At the r2SCAN+rVV10 level, an unsupported w-ZnO(0001) film (P6_3mc, 6 cation layers) (2×2 cell, with 1 × (Cl⁻ added on the positive face and H⁺ added on the negative face) per 36 Å² cell) (remark: not checked against measurements) shows a polar displacement in the film's middle as a share of the bulk's (along the bulk's direction) of 76 %, a polar displacement of the cations relative to the anions in the film's middle (in-plane magnitude) of 0.001 Å and a polar displacement of the cations relative to the anions in the film's middle (toward the positive face) of 0.472 Å.